PW91 predicts that the (110) surface of zinc blende indium bismuthide (9.7 Å thick film) has an ionization potential of 4.0 eV.
GGA-PBE predicts that the (010) surface of ScGaAlN3 (Imm2) (4.4 Å film) has an ionization potential of 4.4 eV.